First-principles data

Within HSE06, an Al atom (bonded to 4 O at 1.74 to 1.85 Å; 3.3 Å from the defect's centre; 4.8 Å into the amorphous Al2O3 from the interface at the Ga face (0001) of Al0.25Ga0.75N) at interstitial H (charge +1; 4.9 Å into the amorphous Al2O3 from the interface at the N face (000-1) of Al0.25Ga0.75N) in a stack of Al2O3-covered Al0.25Ga0.75N(0001) (remark: one small model of the interface; the glass has partly ordered) is found to have a ground-state IAO charge of Al of 1.37 e.